Mg6SeTe5 [R3]
functional: DFT (PBEsol)
hole eff. mass (directional harmonic avg.): 0.468 m0
G_H: 11.59 GPa
VRH Young's modulus: 31.52 GPa
c11: 54.31 GPa
c12: 31.80 GPa

Ba₂ZnO₂ClBr [I4mm, #107]
functional: vdW-DF-C09
hole eff. mass (directional harmonic avg.): 0.747 m0

RbNbSe₃ [Cmc2₁, #36], (001) biaxial strain, ε = -1%
functional: DFT (PBEsol)
min. optical phonon freq. at Γ (imag. as negative): -27.52 cm-1

ZnIr₂Sn₂ [P-3m1, #164], constrained to the MgIr₂Sn₂ lattice
functional: DFT (PBEsol)
ρ_0λ along c: 20.52 10⁻¹⁶ Ω m²

RbKAu2SeS [Amm2], -0.5% biaxial strain in the (001) plane
functional: DFT (r2SCAN)
static ε_r: 8.5

CdPb₃Se₂STe [Cm, #8]
functional: DFT (r2SCAN)
atomic volume: 31.9 Å3/atom

Li₂TaNbO₆ [Amm2, #38]
functional: vdW-DF2
remark: without LO-TO splitting
highest phonon wavenumber at q = 0 (without LO–TO splitting): 841 cm-1

antifluorite lithia, (110) biaxial strain, ε = +0.8%
functional: DFT (LDA)
energy relative to the unstrained structure: 0.618 meV atom⁻¹
mean in-plane stress σ_∥ (positive = tensile): 1.581 GPa

Hf2ZrS4Te2 [P3m1], at 4 GPa
functional: r2SCAN+D3(BJ)
min. optical phonon freq. at Γ (imag. as negative): 28.34 cm-1

Ir₄P₄TeSe₃ [R3, #146]
functional: DFT (PBEsol)
c13: 121.5 GPa
c33: 298.7 GPa
c44: 133.0 GPa
Hill-averaged Poisson ratio: 0.247
longitudinal sound velocity v_l (polycrystalline): 5.718 km s⁻¹
transverse elastic wave velocity in the polycrystal: 3.313 km s⁻¹

SrMgPt₂Al [I-4m2, #119]
functional: r2SCAN+SOC
atomic volume: 20.5 Å3/atom

Pb₄CdTe₅ [R-3m, #166]
functional: DFT (PBEsol)
B_0: 47 GPa

LiAgLuBiTe₄ [P2/m, #10]
functional: DFT (PBEsol)
transverse elastic wave velocity in the polycrystal: 1.662 km s⁻¹
θ_D from the mean sound velocity: 182.9 K

Sn₆SiO₈ [F-43m, #216], +3.38% [110]/[001] shear strain
functional: DFT (LDA)
calculated band gap E_g: 1.61 eV

AlRhF₆ [R-3, #148]
functional: hybrid DFT (HSE06)
calculated band gap E_g: 4.38 eV

YAgS₂ [P3m1, #156]
functional: PET-OMAD-S (machine-learned potential)
min. optical phonon freq. at Γ (imag. as negative): 70.85 cm-1
mean phonon thermal conductivity κ_ph at a temperature of 300 K: 1.288 W/(m·K)
in-plane (⊥ c) lattice thermal conductivity at 300 K: 1.530 W/(m·K)
lattice thermal conductivity in the c direction at 300 K: 0.803 W/(m·K)
directionally averaged lattice thermal conductivity at 300 K without isotope scattering: 1.290 W/(m·K)

CdZn₂Ga [P4/mmm, #123], constrained to the AuZn₂Ga lattice
functional: DFT (PBEsol)
remark: doubtful
average Fermi velocity: 12.86 10⁵ m/s

B₂PAs [P-4m2, #115], under 8 GPa
functional: WC
calculated band gap E_g: 0.98 eV

CoAlO₃ [R-3, #148], constrained to the TiAlO₃ lattice
functional: DFT (PBEsol)
remark: doubtful: two programs disagree under PBEsol
calculated minimum vertical band gap: 0.924 eV

Si₂CN₄ [Aea2, #41], +2.25% [001]/[100] shear strain
functional: DFT (PBEsol)
remark: without LO-TO splitting
highest phonon wavenumber at q = 0 (without LO–TO splitting): 2307 cm-1

LiFeF₆ [R-3, #148], +1.8% [0001]/[11-20] shear strain
functional: evGW0@r2SCAN
calculated band gap E_g: 6.47 eV

titanium mononitride [P-62m, #189], constrained to the TiO lattice
functional: GFN1-xTB (tight binding)
remark: without LO-TO splitting
highest phonon wavenumber at q = 0 (without LO–TO splitting): 545 cm-1

SrRuRhP₂ [I-4m2, #119]
functional: DFT (PBEsol)
remark: without LO-TO splitting
highest phonon wavenumber at q = 0 (without LO–TO splitting): 399 cm-1

MgRuO₄ [Pnc2, #30], (001) biaxial strain, ε = +1.6%
functional: DFT (r2SCAN)
density of states within about 0.4 eV of the Fermi energy: 0.621 states/eV per atom
energy relative to the unstrained structure: 3.494 meV atom⁻¹
mean in-plane stress σ_∥ (positive = tensile): 3.315 GPa